## hexagonal lanthanum(III) oxide, strontium incorporated on the lanthanum sublattice neighboring the hydrogen interstitial (Sr_La–Hᵢ), charge -1, spin 1/2, about Cs symmetry, nucleus: Sr with 7 O at 2.44 to 2.87 Å and 1 H at 2.71 Å, part of the defect, 2.71 Å from the atom with the most spin
r²SCAN on HSE06 geometries results
remark: this charge is never the stable one
⁸⁷Sr QCC (eQV_zz/h): 52.3 MHz
local spin population from Voronoi analysis: -0.003 electrons